## ordered PtGe<sub>0.5</sub>Si<sub>0.5</sub> (No. 26), neutral Ge vacancy (V<sub>Ge</sub>), 32-atom cell, from the pure elements
r2SCAN meta-GGA results
defect formation energy: 0.6 eV

## ordered W<sub>0.75</sub>Mo<sub>0.25</sub>S<sub>2</sub> (No. 44), neutral S vacancy (V<sub>S</sub>) (site 2 of 4), 24-atom cell, from the pure elements
PBE+D3(BJ) results
defect formation energy: 3.5 eV

## ordered Sn<sub>0.375</sub>Si<sub>0.625</sub> (No. 160), neutral Si vacancy (V<sub>Si</sub>) (site 5 of 5), 32-atom cell, Si-rich
RPBE results
remark: doubtful: it includes the strain energy of another functional's geometry
defect formation energy: 1.1 eV

## Hf<sub>2</sub>InC MAX phase, neutral Hf vacancy (V<sub>Hf</sub>), 32-atom cell, from the pure elements
PET-MAD-S 1.6 (machine-learned potential) results
defect formation energy: 4.3 eV

## GeSi2 (C2/m), neutral Ge-on-Si antisite (next to 2 Ge and 2 Si), under -3% of biaxial strain in the (001) plane ({311} on the underlying cubic axes), 36-atom cell, Ge-rich
PET-MAD-S 1.6 (machine-learned potential) results
defect formation energy: 0.1 eV

## Ta<sub>2</sub>WC<sub>3</sub> (No. 11), neutral W vacancy (V<sub>W</sub>), 24-atom cell, from the pure elements
DFT (PBEsol) results
remark: doubtful
defect formation energy: 1.7 eV

## Bi<sub>2</sub>InSbTe<sub>3</sub>Se<sub>3</sub>, neutral antisite Sb on the Bi sublattice (Sb<sub>Bi</sub>) (next to 4 Se and 2 Te) in a sheet, 20-atom cell, from the pure elements
PBE+D3(BJ) results
remark: doubtful: it includes the strain energy of another functional's geometry
defect formation energy: 0.3 eV

## Li<sub>2</sub>ZrRh<sub>4</sub>Bi (No. 166), neutral antisite Li on the Zr sublattice (Li<sub>Zr</sub>), 32-atom cell, from the pure elements
PET-MAD-S 1.6 (machine-learned potential) results
defect formation energy: 2.8 eV